Computed values

FeNi (space group Pm-3m), keeping the FePd lattice by GGA-PBE => nearest-neighbor distance averaged over all atoms 2.640 angstrom, average Ni-site bond length (8 nearest neighbors) 2.640 angstrom
TiGeSi (space group Fdd2), uniaxially strained by +1.5% along [010], zero transverse strain by GGA-PBEsol => nearest-neighbor distance averaged over all atoms 2.594 angstrom, d_min(Si–first shell) 2.593 angstrom, distance from silicon to the furthest atom in its first coordination sphere 2.818 angstrom
MoSeTe (space group P63mc), under biaxial strain of +1.5% in the (0001) plane, other dimensions fixed by rev-vdW-DF2 => nearest-neighbor distance averaged over all atoms 2.623 angstrom, d_min(Se–first shell) 2.566 angstrom, distance from selenium to the furthest atom in its first coordination sphere 2.566 angstrom
Pb2AsF (space group Pmn21), keeping the Sn2AsF lattice by rev-vdW-DF2 => nearest-neighbor distance averaged over all atoms 2.574 angstrom, mean radius of the first coordination shell around the lead site 2.613 angstrom
MgZn3O4 (space group Cc), under biaxial strain of -3% in the (001) plane, other dimensions fixed by r²SCAN => nearest-neighbor distance averaged over all atoms 1.929 angstrom, d_min(O–first shell) 1.918 angstrom, distance from oxygen to the furthest atom in its first coordination sphere 1.959 angstrom
YGaAl4N6 (space group Cm), under biaxial strain of +1% in the (001) plane, other dimensions fixed by GGA-PBE => nearest-neighbor distance averaged over all atoms 1.938 angstrom, d_min(Y–first shell) 2.153 angstrom, distance from yttrium to the furthest atom in its first coordination sphere 2.322 angstrom
ZrTi3Si4 (space group Pm), under biaxial strain of +2.4% in the (100) plane, other dimensions fixed by GGA-PBE => nearest-neighbor distance averaged over all atoms 2.555 angstrom, d_min(Si–first shell) 2.455 angstrom, distance from silicon to the furthest atom in its first coordination sphere 2.909 angstrom
LaCoAs3 (space group C2/m), keeping the LaCoP3 lattice by GGA-PBEsol => nearest-neighbor distance averaged over all atoms 2.389 angstrom, mean radius of the first coordination shell around the arsenic site 2.416 angstrom